DFT results

Within DFT-LDA, the (001) surface of ZrNb2Mo2 (space group Cmcm) (4.7 Å film) is found to have a calculated band gap of 0.0 eV.
Ba3Ru2ZnO9 (space group P-3m1) was studied in r²SCAN, where its calculated band gap equals 0.0 eV.
an IrCo7Ni2(100) slab (space group C2/m) (6.2 Å film) was studied in HISS, where its calculated band gap equals 0.0 eV.
Within HSE, the (001) surface of Pt4AuSn (space group P21/m) (20.8 Å film) is found to have a calculated band gap of 0.0 eV.
ZrAgAl (space group P63/mmc) was studied in HSE, where its calculated band gap equals 0.0 eV.
silver orthosilicate (space group P42/n) was studied in HSE12s, where its calculated band gap equals 2.1 eV.
Within HISS, MnFe7 (space group I4/mmm) is found to have a calculated band gap of 0.0 eV.
Within BEEF-vdW, Mg3CdPdPtCu6 (space group R3m) is found to have a calculated band gap of 0.0 eV.